{"formula": "gas-phase reaction In(Me-amd) → In + Me-amd", "case": "Me-amd: N,N'-dimethylacetamidinato", "xc": "a collision-limit estimate on CCSD(T)//PBE0-D3(BJ)", "remark": "not checked against measurements; spin-orbit coupling is treated only roughly; the program warned about an electronic state", "log10 of an upper bound on the high-pressure rate constant in s⁻¹ at 200 °C": -18.3, "log10 of an upper bound on the high-pressure rate constant in s⁻¹ at 300 °C": -12.3, "log10 of an upper bound on the high-pressure rate constant in s⁻¹ at 400 °C": -8.0}
{"formula": "aqueous-phase Si–Si bond scission by water (aided by H3PO4) in the SiH(OH)2-SiH3 cluster model of Si", "case": "direct mechanism with no adduct intermediate, 3 additional explicit waters, etchant concentration 1 mol/L", "xc": "PBE0-D3(BJ)/SMD//B3LYP-D4", "remark": "this method missed its lab check", "ΔG of the reactant complex vs. separated reactants (25 °C) [kJ/mol]": 14.2, "free energy of activation (ΔG‡) measured from the separate reactants for Si-Si bond rupture accompanied by Si-O bond formation and 2 hydrogen transfers at 25 °C [kJ/mol]": 96.7, "ΔGPC relative to isolated reactants (T = 25 °C) [kJ/mol]": -81.6}
{"formula": "OH-terminated SiO2(101) (α-cristobalite, single silanols, 4.9 OH nm⁻²)", "case": "etch step (*O)3SiF + HF(g) + H2O(g) → (*O)2SiF2 + *OH + H2O(g) (HF breaking the Si-O back bond, with H2O as the proton's relay; biaxially strained by +2%), 1.70 nm² surface cell", "xc": "HSE06-D3(BJ)//r²SCAN+rVV10", "remark": "r2SCAN+rVV10 missed its lab check on barriers; a better way to the gas may need less; a higher saddle may lie on the way; a lower path may exist", "overall Ea (max. rise from any state to a later one, incl. desorption) [eV]": 1.32}
{"formula": "gas-phase ligand-exchange reaction HfHI3 + SiH4 → HfH2I2 + SiH3I", "xc": "ωB97M-V//ωB97X-D3(BJ)", "remark": "not checked against measurements", "enthalpy of reaction at 298 K [kJ/mol]": 118.1, "ΔrG(100 °C, 1 bar) [kJ/mol]": 107.2, "ΔrG(200 °C, 1 bar) [kJ/mol]": 103.4, "ΔrG(300 °C, 1 bar) [kJ/mol]": 99.4, "ΔrG(400 °C, 1 bar) [kJ/mol]": 95.2}